Simulation summary

A Zn atom (bonded to 4 O; 2.67 Å from the defect) at interstitial H (charge -1; as H on metal; nearest metals In at 2.0 Å, In at 2.1 Å, Zn at 2.4 Å, Zn at 2.6 Å and Zn at 2.7 Å) in a-InZnO (In:Zn = 1:3) was studied in HSE06 on r2SCAN geometries (remark: such values missed their lab check; a learned potential made the glass; usually not the lowest form at this charge), where its ⁶⁷Zn NQCC (C_Q) equals 23.3 MHz.
Within r2SCAN+rVV10, a freestanding (111)-oriented monoclinic HfO₂ (P21/c) thin film with a thickness of 5 cation layers (clean film held at +3% biaxial lattice strain) (remark: not checked against measurements; the k-mesh can miss a band edge) is found to have an average bulk-based EA of the two surfaces of 2.73 eV.
a free pair of neutral hydrogen and zirconium atoms (pair energy minus the sum of the isolated-atom energies, lowest state found) was studied in scalar-relativistic ωB97M-V (remark: not checked against measurements), where its potential energy of interaction with the atoms 0.25 Å apart equals 529.6 eV, its potential energy of interaction with the atoms 0.3 Å apart equals 366.3 eV, its potential energy of interaction with the atoms 0.35 Å apart equals 265.4 eV, its potential energy of interaction with the atoms 0.4 Å apart equals 196.8 eV, its potential energy of interaction with the atoms 0.45 Å apart equals 147.5 eV and its potential energy of interaction with the atoms 0.5 Å apart equals 111.4 eV.
a free-standing (001) film of 6 cation layers cut from polar orthorhombic (Pca21) HfO2 (polar axis c, 1×2 cell, with 2 × (OH⁻ added on the positive face and H⁺ added on the negative face), doped with 1 La for Hf and 1 F for O per 52 Å² cell, dopants in the outermost cation layer at the polarization's negative face) was studied in one-shot HSE06 on r2SCAN+rVV10 orbitals and geometries (remark: not checked against measurements; sensitive to the arrangement of H; the k-mesh can miss a band edge), where its IP of the P+ surface equals 7.65 eV, its ionization energy (IE) at the face with negative polarization charge equals 6.34 eV, its Eea (positively polarised face) equals 2.30 eV, its P− surface electron affinity equals 0.99 eV and its computed band gap Eg (counting any surface states) equals 5.35 eV.
Within r2SCAN+rVV10//rev-vdW-DF2, the decomposition of surface-bound CH₃CH₂CH₂CH₂ to surface-bound CH₃CH₂CH₂CH and hydrogen adatom on Mo(110) (remark: the same calculation in rev-vdW-DF2 missed its lab check) is found to have a forward barrier Ea,fwd, referenced to the adsorbed reactant of 0.65 eV.
Within DFT-r2SCAN, an O atom (bonded to 1 In, 1 Ga and 1 Zn; 2.80 Å from the defect) at an O vacancy holding one H (charge -1; as H on metal; the missing O was bonded to 3 In and 1 Zn; nearest metals Zn at 1.5 Å, Zn at 1.7 Å, Zn at 1.8 Å, Zn at 2.4 Å and Zn at 3.2 Å) in InGaZnO₄ with an amorphous structure (remark: not checked against measurements; a learned potential made the glass; metals trap two of the electrons, and in HSE06 such forms are almost never as stable as charge +1; includes a lasting rearrangement of the glass; without the cell's charged background, about 0.2 eV higher per unit of positive charge; with the core hole its sign may differ) is found to have an initial-state contribution to the O 1s binding energy shift from the average over O atoms in the defect-free film of 0.04 eV and a ΔEB(O 1s, initial state) with respect to the same site in the defect-free cell of -0.01 eV.
Within rev-vdW-DF2, SiICH₃/Mo₃Si(110) (Si-terminated) (remark: this method missed its lab check) is found to have a formation energy with CH₄(g), SiH₄(g), HI(g) and H₂(g) as reference species of -1.80 eV.
Within DFT-r2SCAN, Ir [Fm3̄m] (shear plane (111), shear direction [112̄], constant isotropic confining pressure 8 GPa, all other stresses relaxed, stress and strain zeroed after pressurization) is found to have a volumetric strain at a shear strain of 1.4% of 0.0 %, a volumetric strain at a shear strain of 3.5% of 0.1 %, a volumetric strain at a shear strain of 7% of 0.3 % and a volumetric strain at a shear strain of 10.5% of 0.6 %.
a regular Si-Si bond near the interface of SiO2 on relaxed Si0.25Ge0.75(001) (0.7 Å into the Si0.25Ge0.75 from interface 2, total charge 0, reaction: Si-Si + H2 → Si-H + H-Si) was studied in HISS (remark: one path at one site in one model; not checked against measurements), where its initial-state energy, EIS, with the lone neutral site and H₂ in the gas phase as the energy zero equals 1.40 eV and its final-state energy relative to the isolated neutral site and gas-phase H₂ equals 1.01 eV.
Within HSE06 on r2SCAN geometries, an O atom (bonded to 1 In, 1 Ga and 1 Zn; to 2 In, 1 Ga and 1 Zn without the defect; 3.09 Å from the defect) at interstitial H (charge -1; as H on metal; nearest metals Zn at 1.7 Å, In at 1.9 Å, In at 2.6 Å, Zn at 2.7 Å and In at 3.0 Å) in amorphous mixed oxide of indium, gallium and zinc in the atomic proportions 2:1:1 (remark: such values missed their lab check; a learned potential made the glass; usually not the lowest form at this charge) is found to have a ¹⁷O quadrupole coupling constant (C_Q) of 3.95 MHz.
interstitial oxygen in a stack of amorphous SiO₂ sandwiched between TaN(001) electrodes with 4.0 more O atoms per nm² (2.1 Å from the outermost atomic plane of the electrode at interface 2, 8.0×10¹³ cm⁻²) was studied in LAK (remark: one site in one model), where its defect-induced gain in Bader electrons of the electrode equals -0.84 and its oxygen Bader charge equals -0.97 e.
A surface Ru atom (bonded to H, 6 Al and 4 Ru; level with the adsorbate-free surface's top heavy atom) beside reacted SiH2 (split into SiH (on Ru) and H (on Ru)) on clean RuAl(110) (adsorbed at an areal density of 1.00/nm²) was studied in r2SCAN on r2SCAN+rVV10 geometries (remark: other products may be lower), where its ground-state Bader charge of Ru equals -1.66 e and its final-state partial charge on Ru from Bader analysis, including the charge of the core hole equals -1.51 e.
An O atom (bonded to 3 In and 1 Ga; to 2 In and 1 Ga without the defect; 3.05 Å from the defect) at an O vacancy holding one H (charge -1; as H on metal; the missing O was bonded to 4 In; nearest metals In at 1.8 Å, In at 2.0 Å, In at 2.6 Å, In at 2.8 Å and In at 3.4 Å) in amorphous mixed oxide of indium, gallium and zinc in the atomic proportions 4:1:1 was studied in LAK on r2SCAN geometries (remark: such values missed their lab check; a learned potential made the glass; it may ionize in a larger cell; metals trap two of the electrons, and in HSE06 such forms are almost never as stable as charge +1), where its ¹⁷O quadrupole coupling constant (C_Q) equals 2.92 MHz.
Within ωB97M-V/C-PCM//B3LYP-D4, the aqueous cleavage of the Si-O bond of Si(OSiH3)F2-OSiH3 (a cluster model of SiO2) by HF2⁻ (3 further explicit waters, etchant at 1 mol/L, a second alternative to the lowest path found, associative path) (remark: this method missed its lab check) is found to have an overall free-energy barrier ΔG‡ (25 °C, largest climb from the reactants or any earlier minimum) of 32.2 kJ/mol.
A Zn interstitial defect (Znᵢ) in tungstenite (WS₂) [P6₃/mmc] was studied in DD-RSH-CAM, where its nearest-neighbour Zn–S distance, charge state +2 equals 2.45 Å and its nearest-neighbour Zn–S distance, charge state +1 equals 2.47 Å.
a two-dimensional SnTe monolayer with the SnS-type lattice (at +4% strain along the armchair axis with the other axis held, in a form with no polar shift, on the polar form's lattice) was studied in HSE06 on r2SCAN+rVV10 geometries (remark: not checked against measurements), where its total-energy difference E − E(polar) equals 74.05 meV per 4-atom cell.
Within PBEsol + Boltzmann transport with electron-phonon scattering, CsCl-type LiPd (remark: the same calculation in r2SCAN missed its lab check) is found to have a phonon-limited electrical resistivity at 295 K of 3.33 micro-ohm cm and an electron mean free path λ at 295 K, from the ρλ product and the phonon-limited resistivity of 27.1 nm.
Within r2SCAN+rVV10, NMe3 adsorbed on bare monoclinic WO3(001) (undissociated, 0.92 molecules/nm²) is found to have a net charge of the adsorbed species by Bader partitioning of 0.14 e and a change in vacuum level on adsorption of -0.68 eV.
Within PBE0-D3(BJ)/SMD//B3LYP-D4, the aqueous cleavage of the Si-N bond of Si(OH)3-N(CH3)2 (a cluster model of SiCN) by HF with H3O⁺ (3 further explicit waters, etchant at 1 mol/L, its parts already together, associative path) (remark: this method missed its lab check; ωB97M-V's Si-N barriers are far below those from measured etch rates) is found to have an overall free-energy barrier ΔG‡ (25 °C, largest climb from the reactants or any earlier minimum) of 32.6 kJ/mol and a log10 of the Eyring rate constant per bond (s⁻¹) at 25 °C and 1 M preassociated etchant of 7.1.
Within rev-vdW-DF2//r2SCAN+rVV10, the reaction C4H7O2* → C4H7O* + O* at a full inhibitor layer of butanoic acid (bound by nPrCOOH → C4H7O2* + ½ H2; 6.3 per nm²) on bare ruthenium(0001) (1.57 nm² periodic slab model) (remark: r2SCAN+rVV10 missed its lab check on layers' densities and losses; the products may lie far above their lowest places) is found to have a ΔEr (products adsorbed on the surface) of 0.97 eV.
the gas-phase dissociative ionization e⁻ + GaMe(NiPr2) → GaMe⁺ + NiPr2 + 2 e⁻ was studied in PBE0-D3(BJ)//ωB97X-D3(BJ) (remark: not checked against measurements), where its 0 K thermochemical threshold energy equals 9.19 eV.
the 180° domain wall on the (314̄0) plane in wurtzite SiC (kinked IDB*, kink spacing 3½ cells, migrating by kink motion, -2% biaxial strain perpendicular to the polar axis) was studied in HSE06 on r2SCAN+rVV10 geometries (remark: not checked against measurements; small changes of the gap are unreliable), where its computed band gap Eg (of a single domain, on the supercell's k-mesh) equals 2.99 eV, its computed band gap Eg (with the walls, on the supercell's k-mesh) equals 3.11 eV, its valence-band edge shift with respect to the single domain equals -0.03 eV and its conduction band offset relative to a single domain equals 0.09 eV.
One impact of a neutral 50 eV Ar atom on Br-terminated Si(100)-(2×1) (one Br per dimer atom) (incident along the normal, aimed at a point 0.1 Å from the highest atom, which is Br, on a line that passes 0.10 Å from Br 2.1 Å above the top and 0.70 Å from Si at the top, slab at 0 K, at the moment of the greatest force on the projectile) was studied in PBEsol on r2SCAN geometries (remark: not checked against measurements; one trajectory, not a mean), where its potential energy referenced to the undisturbed surface and a distant projectile equals 33.77 eV.
The reaction O-Zr(C5H5)(NMe2)2* → O-Zr(C5H5)(NMeCH2)* + HNMe2 (hydrogen transfer between ligands; following O-H* + ZrCp(NMe2)3 → O-Zr(C5H5)(NMe2)2* + HNMe2; the grafted Zr is bonded to two O of the surface) on m-ZrO₂(1̄11) surface hydroxylated with 4.5 bridge-bonded OH per nm² (1.33 nm² simulation cell) was studied in r2SCAN+rVV10 (remark: not checked against measurements), where its activation energy barrier (Ea) equals 2.06 eV, its reverse activation energy from the adsorbed products equals 0.31 eV and its max(Ej − Ei) over all states i and later states j of the reaction path, including the desorbed state equals 2.42 eV.
Within ωB97M-V//ωB97X-D3(BJ), gaseous SbI3 (name: antimony triiodide) (remark: not checked against measurements; probably a little low, as the bonds to iodine come out too short) is found to have a vertical electron affinity (VEA) of 1.02 eV and an E(neutral) − E(anion) at the anion's equilibrium geometry of 3.72 eV.
Within r2SCAN+rVV10, P21/c ZrO₂ co-doped with 6.25% Al and 3.12% Ce on the cation sublattice, charge-compensated by vacancies on 1.56% of O sites (zero stress, one Zr₂₉Al₂CeO₆₃ special quasirandom structure (SQS)) is found to have a mean Born effective charge on Al atoms of 3.40 e, a mean Born effective charge on Zr atoms of 5.27 e, a mean Born effective charge on Ce atoms of 5.49 e and a mean Born effective charge on O atoms of -2.62 e.
Within DFT-PBEsol, a single Mo adatom on 1 ML pseudomorphic Mo/Ta(110) (remark: the same calculation in r2SCAN+rVV10 missed its lab check on metal adatoms; the added element's arrangement is assumed) is found to have a ΔE_ads from the free atom (negative = exothermic) of -5.791 eV.
Within DFT (LDA), tetragonal (P42/nmc) HfO2 with Sr on 6.25% of the cation sites and compensating vacancies on 3.12% of the O sites (clamped to the polar phase's (111) plane at +2% biaxial strain, in its own lowest orientation, one quasi-random Hf30Sr2O62 cell) (remark: not checked against measurements; the tetragonal cell is distorted, and is tetragonal only on average) is found to have a min(apc, bpc, cpc) of 5.066 Å, an intermediate pseudocubic lattice parameter of 5.068 Å and a longest pseudocubic lattice constant of 5.159 Å.
An O atom (bonded to 2 Si at 1.61 to 1.62 Å with an angle of 135°; 3.0 Å from the defect's centre; 3.1 Å into the amorphous SiO2 from the interface) at an O vacancy with added 2 F (charge 0; 0.4 Å into the amorphous SiO2 from the interface) in a stack of SiO2 on Si(001) (model 2) was studied in HSE06 ΔSCF (remark: atoms' shifts narrowly missed their lab check; one small model of the interface), where its EB(O 1s, with defect) − EB(O 1s, same atom without defect) equals 0.26 eV.
Within r2SCAN ΔSCF on r2SCAN+rVV10 geometries, a surface Al atom (bonded to H and 3 O; 0.6 Å above the adsorbate-free surface's top heavy atom) beside reacted SiH3(NEt2) (split into C4H12NSi (on Al and O) and H (on Al)) on bare α-Al2O3(0001) (coverage 0.73 per nm²) (remark: its lab check passed, but had no case like this; its calibration, in a metal, may not carry over; other products may be lower) is found to have a BE(Al 2p3/2) relative to E_vac of the surface prior to adsorption (single-line experimental calibration) of 78.17 eV.
Within r2SCAN ΔSCF on HSE06 geometries, a Si atom (bonded to 1 N at 1.76 Å and 3 C at 1.87 to 1.91 Å; 0.7 Å into the 4H-SiC from the interface at the Si face (0001) of 4H-SiC) in a stack of N-incorporated SiO₂ on the polar surfaces of 4H-SiC (remark: atoms' shifts narrowly missed their lab check; one small model of the interface; the frozen core made Si's shifts 12% too large in test molecules) is found to have a Si 2p chemical shift from the average binding energy in the bulk-like region of the 4H-SiC of 0.36 eV.
A B atom (bonded to 3 F, and to N of the surface) of intact adsorbed BF3 on β-Si3N4(0001) with 6.0 NH2 and 6.0 NH per nm² (coverage 0.67 per nm²) was studied in HSE06 ΔSCF on r2SCAN+rVV10 geometries (remark: its lab check passed, but had no case like this), where its BE(B 1s) relative to E_vac of the surface prior to adsorption (single-line experimental calibration) equals 197.52 eV.